SevenNet-0 (machine-learned potential) predicts that TlGa3Al2As6 [P3m1] has a frequency of the lowest Γ-point optical mode (negative values denote imaginary frequencies) of 25.64 cm^-1. DFT (PBEsol) predicts that Sc2YN3 [Pmmn] (remark: doubtful) has a frequency of the lowest Γ-point optical mode (negative values denote imaginary frequencies) of 131.9 cm^-1.